Calculated properties

Crystal, Space group, Case, Theory, Remark, Result
Sr₂RuRhFe₂Si₄, "C222, No. 21", -, MACE-MPA-0 (machine-learned potential), -, B0 79 GPa
Ti₂RhPtGa₂, "P6̄m2, No. 187", -, r2SCAN+SOC, -, N(E) within ~0.2 eV of EF 0.567 states/eV per atom
ScZn2SbS3O3, P1, -, LDA, doubtful: it includes the strain energy of another functional's geometry, "E_mix (ref. ScZn₂SbO₆ and ScZn₂SbS₆, both R3) 85.47 meV per atom"
B₃AlP₃As, "Amm2, No. 38", external pressure of 1.5 GPa, GGA-PBEsol, -, cell volume per atom 14.0 Å³ per atom